DFT results

Compound  System  Method  Remark  Reaction energy for filling the oxygen vacancy with ½F2 (charge state 0 → +1, Fermi level at the CBM, negative if favorable) [eV]  Reaction energy for filling the oxygen vacancy with ½F2 (charge state +2 → +1, Fermi level at the CBM, negative if favorable) [eV]
substitutional F at the O site in amorphous InGaZnO4 quenched at 3 K/ps  where the host O had one 1.84 Å bond to Ga and two bonds to In of 2.06 and 2.12 Å  r²SCAN  a learned potential made the glass; not checked against measurements; one site in one model  -4.59  -4.28